DFT results

Formula  Space group  System  experimental value  Method  Remark  Result
Ba2TiMoO6  P4/mmm  -0.5% (001) biaxial strain  -  PET-OMAD-S (machine-learned potential)  -  total energy per atom referenced to zero strain 0.724 meV atom⁻¹; average in-plane stress (σxx + σyy)/2 (tensile > 0) -1.842 GPa
InGa3Al2N6  Cm  -  -  B3LYP+D3(BJ)  -  theoretical bandgap energy 3.32 eV
Hf2TiNbN4  Pmmm  -  -  PET-OMat-S (machine-learned potential)  -  arithmetic mean of the Voigt and Reuss shear moduli 130.9 GPa; Hill Young's modulus EH 339.0 GPa; Poisson's ratio (Voigt–Reuss–Hill average) 0.295; vL (polycrystal) 6.570 km s⁻¹; isotropic aggregate VS 3.545 km s⁻¹; Debye temperature (elastic) 529.2 K
RuCo2NiSi8  R3m  -2% (10-10) biaxial strain  -  PET-OMat-S (machine-learned potential)  -  total energy per atom referenced to zero strain 6.416 meV atom⁻¹; average in-plane stress (σxx + σyy)/2 (tensile > 0) -3.842 GPa
Cr4MoN5  P-6m2  -  -  DFT (PBEsol)  -  electronic density of states near the Fermi level (within about 0.2 eV) 0.682 states/eV per atom
YW2VO8  P2/c  -  -  PBE+U  -  net magnetization 0.33 μB/atom
BaCr2O4  Pmn21  -  -  DFT (r2SCAN)  -  largest local spin magnetic moment μ_spin 2.850 μB
Sr3O2S  P-3m1  -  -  MACE-MPA-0 (machine-learned potential)  -  frequency of the lowest Γ-point optical mode (negative values denote imaginary frequencies) 75.43 1/cm
antifluorite Li2O  -  -  bulk modulus 90 GPa (anti-fluorite)  DFT (PBEsol)  -  incompressibility 84 GPa
GaAlN2  R3m  at 0.5 GPa  -  PBE+D3(BJ)  -  theoretical bandgap energy 2.69 eV
AgCuO  Cmme  at 5 GPa  -  PBE+U  doubtful: so small a gap may close between the k-points  theoretical bandgap energy 0.08 eV
Li3AgF4  R-3m  -  -  DFT (r2SCAN)  doubtful: it includes the strain energy of another functional's geometry  ΔEf -2.62 eV/atom